Simulation summary

[HSE06 ΔSCF on r2SCAN geometries] β-N₄Si₃ (space group No. 176), point defect Rhᵢ, charge -1, atom: N with 3 Si at 1.71 to 1.76 Å, 2.9 Å from the defect (remark: such values missed their lab check): N 1s BE shift referenced to the same crystallographic site in the pristine host = -0.90 eV, N 1s core-level binding energy shift relative to the average over N sites in the perfect crystal = -0.80 eV
[PBEsol ΔSCF on HSE06 geometries] SiO₂-on-Si₃N₄ structure, N atom (bonded to 4 Si at 1.76 to 1.98 Å; 1.9 Å from the defect's centre; 3.5 Å into the amorphous Si3N4 from the interface) at a Si dangling bond (backed by two N and one O) (charge +1; 1.9 Å into the amorphous Si3N4 from the interface) in a stack (remark: atoms' shifts narrowly missed their lab check; one small model of the interface): N 1s XPS peak shift toward higher binding energy from the average position inside the amorphous Si₃N₄ before the defect is introduced = 2.00 eV, initial-state part of ΔEB(N 1s) w.r.t. the mean EB of interior sites in amorphous Si₃N₄ with the defect absent = 2.27 eV, core-hole relaxation contribution to the N 1s chemical shift vs. the defect-free a-Si₃N₄ interior average = -0.27 eV